Simulation summary

WVMg<sub>2</sub>O<sub>6</sub> [P2<sub>1</sub>/c] by r2SCAN+U → magnetic moment 0.00 μB/atom
Ir<sub>2</sub>CrMo [P4/mmm] by DFT (r2SCAN) → magnetic moment 0.00 μB/atom
tetragonal Y2MnRh4As3 [P-4m2] by DFT (r2SCAN) → magnetic moment 0.00 μB/atom
SnPd<sub>6</sub>Mn [P4/mmm] by DFT (r2SCAN) → magnetic moment 0.59 μB/atom
CdRbCs<sub>2</sub>F<sub>6</sub> [Fm-3m] by DFT (r2SCAN) → magnetic moment 0.10 μB/atom
Co<sub>4</sub>La<sub>3</sub>Si<sub>4</sub> [I-43m] by DFT (r2SCAN) → magnetic moment 0.00 μB/atom
RhMgBa<sub>2</sub>O<sub>6</sub> [Fm-3m] by DFT (r2SCAN) → magnetic moment 0.00 μB/atom
NaCePuCl6 [P42nm] by r2SCAN+U → magnetic moment 0.78 μB/atom